Computed values

Compound & Symmetry & Functional & Result \\
\hline
RbKLu2S4 & C2/m & DFT-PBE & calculated minimum direct energy gap 2.437 eV \\
ScLuAl2O6 & I-42m & DFT-PBE & lowest ω_opt(Γ) (< 0 if imaginary) -250.2 1/cm \\